Simulation summary

monoclinic hafnium oxide, (V_O–La_Hf) defect complex, in its lowest form at each charge / DD-r2SCAN (remark: the supercell may bias an open shell's anisotropy; not checked against measurements) / formation energy sensitivity to equibiaxial tensile strain in the (001) plane for the defect with charge 0, ∂E_form/∂ε -158 meV/% / slope of defect formation energy vs. axial tensile strain, uniaxial stress in the [100] direction, q = 0 -43 meV/%
β-gallium oxide, (Mg_Ga–Be_Ga) defect complex, in its lowest form at each charge / HSE (remark: the supercell may bias an open shell's anisotropy; not checked against measurements) / ∂E^f/∂ε_biax, (001) plane, tensile ε > 0, q = -1, EF = VBM -3 meV/% / dE^f/dε under [100] uniaxial tension, charge state -1, EF = EV -28 meV/%